Computed values

Calculations on Fe3Co3Ni (I4mm, No. 107) with r2SCAN+rVV10 (remark: doubtful: it includes the strain energy of another functional's geometry) yield a formation energy of 0.0 eV per atom.